| formula | case | method | remark | result |
|---|---|---|---|---|
| bare W(110) slab | reaction HfCpCl3 → Hf(C5H5)Cl2* + Cl* (HfCpCl3 = trichloro(cyclopentadienyl)hafnium) at a full inhibitor layer of butanethiol (bound by BuSH → C4H9S* + ½ H2; 6.1 per nm²), less one molecule per cell,, 1.48 nm² surface unit cell | rev-vdW-DF2//r²SCAN+rVV10 | not checked against measurements; the inhibitors move aside, over an unknown barrier; the reference layer relaxed to a lower form | reaction energy (from the separated reactants to the adsorbed products) 1.38 eV |
| bare Co(0001) slab | reaction Hf(NMe2)4 → Hf(NMe2)3* + NMe2* (Hf(NMe2)4 = tetrakis(dimethylamido)hafnium) at a full inhibitor layer of butanal (bound by butanal → C4H7O* + ½ H2; 6.1 per nm²), less one molecule per cell,, at a gas pressure of 10 Pa, in a 1.47 nm² simulation cell | transition-state theory on optB88-vdW//r²SCAN+rVV10 | not checked against measurements; a structure isn't fully relaxed; from a constrained structure, not a true saddle; the reference layer relaxed to a lower form; with estimated vibrations | log10 of the rate constant of the reaction from the adsorbed state in s⁻¹ (250 °C) -27.2 |
| amorphous HfO2 with 6.7 OH per nm², carrying the product of O-H* + MoOF4 → O-MoOF3* + HF | reaction MoOF3* + H2 → MoHOF2* + HF, at a gas pressure of 10 Pa, in a 1.19 nm² simulation cell | transition-state theory on rev-vdW-DF2//r²SCAN+rVV10 | not checked against measurements; an unconfirmed saddle; one patch of a glass that a learned potential made; the precursor's own reaction is doubtful; with estimated vibrations | Arrhenius activation energy of the reaction from the adsorbed state (250 °C) 1.06 eV; log10 of the rate constant of the reaction from the adsorbed state in s⁻¹ (250 °C) 1.8; log10 of the reaction probability per collision (250 °C) -13.2 |
| hydroxylated monoclinic ZrO2(-111) with 4.5 bridging OH nm⁻² | reaction MoCl5 → MoCl4* + Cl* at a full inhibitor layer of butanal (bound by butanal + H* → C4H9O*; 3.0 per nm²), less one molecule per cell,, at a gas pressure of 10 Pa, in a 1.33 nm² simulation cell | transition-state theory on r²SCAN+rVV10 | not checked against measurements; an unconfirmed saddle; the true top may be higher; with estimated vibrations | log10 of the reaction probability per collision (400 °C) 0.0 |
| a-SiO2 with a surface OH coverage of 4.1 per nm² | reaction O-[C3H9Si]* + Al(iBu)3 → O-Al(iBu)2* + [C3H9Si]iBu (Al(iBu)3 = triisobutylaluminium) at a full inhibitor layer of (dimethylamino)trimethylsilane (bound by SiMe3(NMe2) + H* → SiC3H9* + C2H7N; 2.8 per nm²), at a gas pressure of 10 Pa, in a 1.45 nm² simulation cell | transition-state theory on r²SCAN+rVV10 | not checked against measurements; from a constrained structure, not a true saddle; one patch of a glass that a learned potential made; the slab has a lower form; with estimated vibrations | log10 of the prefactor of the reaction from the adsorbed state in s⁻¹ (250 °C) 11.7; log10 of the rate constant of the reaction from the adsorbed state in s⁻¹ (250 °C) -9.4 |
| hydroxylated rutile-type SnO2(110) with 4.7 μ1-OH and 4.7 μ2-OH per nm² | tricarbonyl(trimethylenemethane)ruthenium adsorbed, 1.29 nm² surface unit cell | r²SCAN+rVV10 | not checked against measurements; sensitive to the slab's thickness | molecular adsorption energy (negative if bound) -0.56 eV |
| wurtzite CoO(0001) with 5.7 bridging OH per nm² (a model of native cobalt oxide) | reaction O-H* + Ru(EtCp)2 → O-Ru(EtCp)* + EtCpH (Ru(EtCp)2 = bis(ethylcyclopentadienyl)ruthenium) at a full inhibitor layer of 3-hexyne (bound by hexyne + H* → C6H11*; 2.8 per nm²), 1.40 nm² surface unit cell | rev-vdW-DF2//r²SCAN+rVV10 | not checked against measurements; from a constrained structure, not a true saddle; this method nearly closes the oxide's gap | transition-state energy (relative to the separated reactants) 6.35 eV; activation barrier (from the adsorbed state) 6.93 eV; shift of the transition-state energy by the inhibitor (inhibited less uninhibited surface, each at its best site) 5.31 eV |
| bare Ru(0001) slab | (cyclopentadienyl)tris(dimethylamido)hafnium adsorbed on a full inhibitor layer of benzenethiol (bound by PhSH → C6H5S* + ½ H2; 1.9 per nm²), less one molecule per cell,, 1.57 nm² surface unit cell | transition-state theory on r²SCAN+rVV10 | not checked against measurements; the inhibitors move aside, over an unknown barrier; with estimated vibrations | Arrhenius activation energy of molecular desorption (250 °C) 2.30 eV; log10 of the prefactor of molecular desorption in s⁻¹ (250 °C) 23.9; log10 of the rate constant of molecular desorption in s⁻¹ (150 °C) -3.6; log10 of the rate constant of molecular desorption in s⁻¹ (250 °C) 1.7; log10 of the rate constant of molecular desorption in s⁻¹ (350 °C) 5.2 |
| clean (100)-oriented TiN surface | H2 adsorbed on a full inhibitor layer of butanoic acid (bound by nPrCOOH → C4H7O2* + ½ H2; 5.6 per nm²), 1.78 nm² surface unit cell | optB88-vdW//r²SCAN+rVV10 | r2SCAN+rVV10 missed its lab check on layers' densities and losses | molecular adsorption energy (negative if bound) -0.07 eV |
| bare Cu(111) slab | reaction HfCl4 → HfCl3* + Cl* at a full inhibitor layer of thiophene (bound by thiophene → C4H3S* + ½ H2; 4.7 per nm²), 1.48 nm² surface unit cell | r²SCAN+rVV10 | not checked against measurements; the inhibitors move aside, over an unknown barrier | transition-state energy (relative to the separated reactants) 0.70 eV; activation barrier (from the adsorbed state) 1.25 eV; shift of the transition-state energy by the inhibitor (inhibited less uninhibited surface, each at its best site) 1.81 eV; reaction energy (from the separated reactants to the adsorbed products) 0.59 eV |
| 4H-SiC(0001), with one OH on each top Si atom | reaction Ru(PhEt)(Et-chd) → Ru(PhEt)* + Et-chd (with further changes of bonds; Ru(PhEt)(Et-chd) = (1-ethyl-1,4-cyclohexadiene)(ethylbenzene)ruthenium), 0.98 nm² cell, gas at 10 Pa | transition-state theory on rev-vdW-DF2//r²SCAN+rVV10 | this method missed its lab check on sticking probabilities; a lower path may exist; from a constrained structure, not a true saddle; on the hexagonally stacked one of this polytype's two terraces; with estimated vibrations | log10 of the reaction probability per collision (250 °C) -25.4 |
| amorphous Al2O3 with 7.2 OH per nm² | reaction O-H* + SiHCl3 → O-SiHCl2* + HCl, 1.11 nm² cell | ωB97M-V//r²SCAN+rVV10 | not checked against measurements; one patch of a glass that a learned potential made; other bonds change too; the slab has a lower form | reaction energy (from the separated reactants to the adsorbed products) -1.51 eV |
| Si(100)-(2×1), with one H on each dimer atom, carrying the product of Si-H* + Ru(cymene)(chd) → Si-Ru(cymene)(chd·H)* | reaction Ru(cymene)(chd·H)* + H2 → Ru(chd·H)(H2)* + cymene (with further changes of bonds), 1.18 nm² cell, gas at 10 Pa | transition-state theory on rev-vdW-DF2//r²SCAN+rVV10 | not checked against measurements; a lower path may exist; other bonds change too; the precursor's own reaction is doubtful; with estimated vibrations | log10 of the net rate per site in s⁻¹, ignoring competing reactions (150 °C) -9.7; log10 of the net rate per site in s⁻¹, ignoring competing reactions (250 °C) -7.0; log10 of the net rate per site in s⁻¹, ignoring competing reactions (350 °C) -5.2; log10 of the net rate per site in s⁻¹, ignoring competing reactions (450 °C) -3.9 |
| a-WO3:OH (4.1 nm⁻², W native-oxide model) after MoOF4 chemisorption, O-H* + MoOF4 → O-MoOF3* + HF | reaction MoOF3* + H2 → MoHOF2* + HF, 1.46 nm² surface unit cell | r²SCAN+rVV10 | one patch of a glass that a learned potential made; the precursor's own reaction is doubtful | length of the new Mo-H bond in the product 1.70 Å |
| amorphous Si3N4 surface with 4.3 NH2 nm⁻² and 4.3 NH nm⁻² | reaction Ru(acac)2(CO)2 → Ru(acac)2(CO)* + CO (Ru(acac)2(CO)2 = bis(acetylacetonato)dicarbonylruthenium), at a gas pressure of 10 Pa, in a 2.33 nm² simulation cell | transition-state theory on r²SCAN+rVV10 | this method missed its lab check on sticking probabilities; its edge-sharing tetrahedra may be unusually reactive; one patch of a glass that a learned potential made; the saddle may be that of another motion; the slab has a lower form; with estimated vibrations | log10 of the net rate per site in s⁻¹, ignoring competing reactions (150 °C) -17.3; log10 of the net rate per site in s⁻¹, ignoring competing reactions (250 °C) -14.9; log10 of the net rate per site in s⁻¹, ignoring competing reactions (350 °C) -13.3; log10 of the net rate per site in s⁻¹, ignoring competing reactions (450 °C) -12.0 |
| amorphous MoO3 with 4.1 OH/nm² (model of the native oxide on Mo) | bis(ethylcyclopentadienyl)ruthenium adsorbed on a full inhibitor layer of 3-hexyne (bound by hexyne + H* → C6H11*; 2.7 per nm²), less one molecule per cell,, 1.46 nm² surface unit cell | r²SCAN+rVV10 | one patch of a glass that a learned potential made | shortest distance from the molecule's H to an inhibitor's H 2.16 Å; height of the precursor's Ru above the undisturbed layer's top heavy atom 2.3 Å; net Bader charge of the adsorbed molecule 0.05 e |
| θ-TaN(0001) with 1 ML NH on the next-layer N sites | tetrakis(dimethylamido)hafnium adsorbed, 0.89 nm² surface unit cell | transition-state theory on optB88-vdW//r²SCAN+rVV10 | not checked against measurements; a structure isn't fully relaxed; its electronic state is in doubt | Arrhenius activation energy of molecular desorption (250 °C) 1.02 eV; log10 of the rate constant of molecular desorption in s⁻¹ (150 °C) 7.4; log10 of the rate constant of molecular desorption in s⁻¹ (250 °C) 9.7; log10 of the rate constant of molecular desorption in s⁻¹ (350 °C) 11.3; log10 of the rate constant of molecular desorption in s⁻¹ (450 °C) 12.4 |
| hydroxylated hexagonal La2O3(0001), with 10.0 OH per nm² | reaction O-H* + MoF6 → O-MoF5* + HF (with that O pulled off the surface in the product's settled form), 1.20 nm² cell | r²SCAN+rVV10 | this method missed its lab check on barriers; a higher saddle may lie on the way; an unconfirmed saddle; the slab has a lower form; the surface has many forms, and lower ones may exist | transition-state energy (relative to the separated reactants) -1.89 eV |
| hydroxylated (0001) surface of wurtzite ZnO with 5.6 bridging OH groups per nm² | reaction HfCl4 → HfCl3* + Cl* at a full inhibitor layer of (dimethylamino)trimethylsilane (bound by SiMe3(NMe2) + H* → SiC3H9* + C2H7N; 2.8 per nm²), 1.44 nm² surface unit cell | r²SCAN+rVV10 | not checked against measurements; the polar slab has an unscreened field | transition-state energy (relative to the separated reactants) 0.64 eV; activation barrier (from the adsorbed state) 0.97 eV |
| bare Mo(110) slab | reaction C5H14NSi* → CH2* + C4H12NSi* at a full inhibitor layer of (dimethylamino)trimethylsilane (bound by SiMe3(NMe2) → SiC5H14N* + ½ H2; 2.0 per nm²), 1.54 nm² surface unit cell | transition-state theory on r²SCAN+rVV10 | this method missed its lab check on layers' densities and losses; with estimated vibrations | Arrhenius activation energy of the forward reaction (250 °C) 0.26 eV; log10 of the prefactor of the forward reaction in s⁻¹ (250 °C) 12.5; log10 of the rate constant of the forward reaction in s⁻¹ (250 °C) 10.1; log10 of the forward rate per site in s⁻¹, ignoring the reverse reaction (250 °C) 10.1 |
| pristine Si–Co–Si trilayer-terminated CoSi2(111) | reaction MoCl5 → MoCl4* + Cl* at a full inhibitor layer of aniline (bound by aniline → C6H6N* + H*; 3.6 per nm²), less one molecule per cell,, at a gas pressure of 10 Pa, in a 1.10 nm² simulation cell | transition-state theory on rev-vdW-DF2//r²SCAN+rVV10 | not checked against measurements; from a constrained structure, not a true saddle; with estimated vibrations | log10 of the net rate per site in s⁻¹, ignoring competing reactions (250 °C) 4.1; log10 of the net rate per site in s⁻¹, ignoring competing reactions (400 °C) 3.9; log10 of the net rate per site in s⁻¹, ignoring competing reactions (550 °C) 1.1 |
| bare TiC(100) | tricarbonyl(2,3-dimethylbutadiene)ruthenium adsorbed, 1.21 nm² cell, gas at 10 Pa | transition-state theory on optB88-vdW//r²SCAN+rVV10 | not checked against measurements | log10 of the equilibrium fractional coverage by the intact molecule, ignoring reactions (250 °C) -0.7 |
| bare Pt(111) | tricarbonyl(trimethylenemethane)ruthenium adsorbed on a full inhibitor layer of pyridine (bound by pyridine → C5H4N* + ½ H2; 4.2 per nm²), 1.67 nm² cell | r²SCAN+rVV10 | not checked against measurements | molecular adsorption energy (negative if bound) -0.51 eV |
| amorphous Ta2O5 with 4.7 OH per nm², carrying the product of Ru(PhEt)(Et-chd) → RuC8H12* + C8H10* (and then C8H10 leaves to the gas) | H2 adsorbed, 1.27 nm² cell, gas at 10 Pa | transition-state theory on HSE06-D3(BJ)//r²SCAN+rVV10 | not checked against measurements; includes a rearrangement of the surface; one patch of a glass that a learned potential made; the precursor's own reaction is doubtful; the slab has a lower form | log10 of the equilibrium fractional coverage by the intact molecule, ignoring reactions (250 °C) -8.1 |